Simulation summary

Al2O3 (amorphous, 7.2 surface F per nm²), surface Al atom (bonded to 4 O and F; 6.3 Å below the adsorbate-free surface's top heavy atom) beside reacted AlMe3 (split into C2H6Al (on F) and CH3 (on Al)), adsorbed at a surface density of 0.90 × 10¹⁴ per cm² by r2SCAN+rVV10 (remark: one small patch, and a learned potential made the glass; the surface is metastable, as it has a lower form; other products may be lower) → shortest bond length Al-O 1.78 Å, longest bond length Al-O 1.80 Å, bond length Al-F 2.06 Å